First-principles data

bixbyite In2O3 (Ia-3), Ga dopant on an In site neighboring a Mo dopant on an In site, charge +2, spin 1/2, on the In site with 6 O at a mean 2.19 Å and the In site with 6 O at a mean 2.19 Å, about C1 symmetry, nucleus: In with 6 O at 2.11 to 2.30 Å, 3.37 Å from the atom with the most spin by r2SCAN on HSE06 geometries → e²Qq/h of ¹¹⁵In 166 MHz, net spin within the atom's Voronoi cell 0.012 electrons
monoclinic indium gallium zinc oxide (InGaZnO4) (P2/m), Tc dopant on a Ga site, Ga and Zn ordered in rows, charge +1, spin 3/2, about Cs symmetry, nucleus: In with 6 O at 2.15 to 2.32 Å, 3.72 Å from the atom with the most spin by DD-PBE0 on HSE06 geometries → e²Qq/h of ¹¹⁵In 234 MHz, net spin within the atom's Voronoi cell 0.004 electrons